First-principles data

crystal	space group	system	theory	remark	result
Bi2S3	C2/m, No. 12	p-type transport	HSE06+SOC	-	Seebeck coefficient at 900 K (doping 1e+18 per cm³) -71 μV/K; Seebeck coefficient at 900 K (doping 1e+19 per cm³) 392 μV/K; Seebeck coefficient at 900 K (doping 1e+20 per cm³) 264 μV/K; Seebeck coefficient at 900 K (doping 1e+21 per cm³) 108 μV/K
SbB2O4F	P32	electrons	HSE06+SOC	-	Seebeck coefficient at 900 K (doping 1e+18 per cm³) -778 μV/K; Seebeck coefficient at 900 K (doping 1e+19 per cm³) -580 μV/K; Seebeck coefficient at 900 K (doping 1e+20 per cm³) -382 μV/K; Seebeck coefficient at 900 K (doping 1e+21 per cm³) -185 μV/K
Pt4Zr3Sb4	I-42m, No. 121	n-type carriers	HSE06+SOC	-	Seebeck coefficient at 900 K (doping 1e+18 per cm³) -683 μV/K; Seebeck coefficient at 900 K (doping 1e+19 per cm³) -489 μV/K; Seebeck coefficient at 900 K (doping 1e+20 per cm³) -301 μV/K; Seebeck coefficient at 900 K (doping 1e+21 per cm³) -145 μV/K
Sr4P2Te	Fd-3m	electrons	r²SCAN+SOC	-	Seebeck coefficient at 900 K (doping 1e+18 per cm³) -558 μV/K; Seebeck coefficient at 900 K (doping 1e+19 per cm³) -361 μV/K; Seebeck coefficient at 900 K (doping 1e+20 per cm³) -179 μV/K; Seebeck coefficient at 900 K (doping 1e+21 per cm³) -41 μV/K
GaInCu2O4	P-3m1, No. 164	n-type carriers	r²SCAN+SOC	The undoped crystal's own electrons and holes change the coefficient by 10 μV/K or more up to 10¹⁹ per cm³ at 900 K, and the second set's often at heavier doping and lower temperature too. Those values hang on the gap, and on giving electrons and holes the same relaxation time. r2SCAN usually makes a gap too narrow. HSE06 gives these bands a gap of 1.86 eV	Seebeck coefficient at 900 K (doping 1e+18 per cm³) -296 μV/K; Seebeck coefficient at 900 K (doping 1e+19 per cm³) -328 μV/K; Seebeck coefficient at 900 K (doping 1e+20 per cm³) -162 μV/K
In4CdP4S	R3m, No. 160	p-type transport	HSE06+SOC	-	Seebeck coefficient at 900 K (doping 1e+18 per cm³) 620 μV/K; Seebeck coefficient at 900 K (doping 1e+19 per cm³) 423 μV/K; Seebeck coefficient at 900 K (doping 1e+20 per cm³) 233 μV/K; Seebeck coefficient at 900 K (doping 1e+21 per cm³) 94 μV/K
BiAgSCl2	Cmcm, No. 63	n-type carriers	r²SCAN+SOC	The undoped crystal's own electrons and holes change the coefficient by 10 μV/K or more up to 10¹⁸ per cm³ at 900 K, and the second set's often at heavier doping and lower temperature too. Those values hang on the gap, and on giving electrons and holes the same relaxation time. r2SCAN usually makes a gap too narrow. HSE06 gives these bands a gap of 1.55 eV	Seebeck coefficient at 900 K (doping 1e+18 per cm³) -410 μV/K; Seebeck coefficient at 900 K (doping 1e+19 per cm³) -434 μV/K; Seebeck coefficient at 900 K (doping 1e+20 per cm³) -245 μV/K; Seebeck coefficient at 900 K (doping 1e+21 per cm³) -80 μV/K
CH3NH3AsO2·H2O	P21	electrons	HSE06+SOC	-	Seebeck coefficient at 900 K (doping 1e+18 per cm³) -759 μV/K; Seebeck coefficient at 900 K (doping 1e+19 per cm³) -560 μV/K; Seebeck coefficient at 900 K (doping 1e+20 per cm³) -363 μV/K; Seebeck coefficient at 900 K (doping 1e+21 per cm³) -172 μV/K
BaRh2Si9	C2/c	holes	HSE06+SOC	-	Seebeck coefficient at 900 K (doping 1e+18 per cm³) 86 μV/K; Seebeck coefficient at 900 K (doping 1e+19 per cm³) 145 μV/K; Seebeck coefficient at 900 K (doping 1e+20 per cm³) 273 μV/K; Seebeck coefficient at 900 K (doping 1e+21 per cm³) 124 μV/K
SnHgTl2Se4	I-42m, No. 121	n-type carriers	HSE06+SOC	-	Seebeck coefficient at 900 K (doping 1e+18 per cm³) -584 μV/K; Seebeck coefficient at 900 K (doping 1e+19 per cm³) -428 μV/K; Seebeck coefficient at 900 K (doping 1e+20 per cm³) -244 μV/K; Seebeck coefficient at 900 K (doping 1e+21 per cm³) -82 μV/K
AuLaSrO3	Cmcm, No. 63	p-type transport	r²SCAN+SOC	-	Seebeck coefficient at 900 K (doping 1e+18 per cm³) 796 μV/K; Seebeck coefficient at 900 K (doping 1e+19 per cm³) 597 μV/K; Seebeck coefficient at 900 K (doping 1e+20 per cm³) 399 μV/K; Seebeck coefficient at 900 K (doping 1e+21 per cm³) 204 μV/K
K4Na2TeO6	P21/c	electrons	r²SCAN+SOC	-	Seebeck coefficient at 900 K (doping 1e+18 per cm³) -538 μV/K; Seebeck coefficient at 900 K (doping 1e+19 per cm³) -341 μV/K; Seebeck coefficient at 900 K (doping 1e+20 per cm³) -159 μV/K
CuZn2GaS4	I-42m	electrons	r²SCAN+SOC	-	Seebeck coefficient at 900 K (doping 1e+18 per cm³) -432 μV/K; Seebeck coefficient at 900 K (doping 1e+19 per cm³) -240 μV/K; Seebeck coefficient at 900 K (doping 1e+20 per cm³) -93 μV/K
ZnHgMg2Se4	I-42m, No. 121	p-type transport	r²SCAN+SOC	-	Seebeck coefficient at 900 K (doping 1e+18 per cm³) 719 μV/K; Seebeck coefficient at 900 K (doping 1e+19 per cm³) 521 μV/K; Seebeck coefficient at 900 K (doping 1e+20 per cm³) 326 μV/K; Seebeck coefficient at 900 K (doping 1e+21 per cm³) 155 μV/K
Cd4BeSe5	I-4	electrons	HSE06+SOC	-	Seebeck coefficient at 900 K (doping 1e+18 per cm³) -388 μV/K; Seebeck coefficient at 900 K (doping 1e+19 per cm³) -201 μV/K; Seebeck coefficient at 900 K (doping 1e+20 per cm³) -69 μV/K
SnMg2SiP4	I-4, No. 82	p-type transport	r²SCAN+SOC	-	Seebeck coefficient at 900 K (doping 1e+18 per cm³) 778 μV/K; Seebeck coefficient at 900 K (doping 1e+19 per cm³) 580 μV/K; Seebeck coefficient at 900 K (doping 1e+20 per cm³) 383 μV/K; Seebeck coefficient at 900 K (doping 1e+21 per cm³) 193 μV/K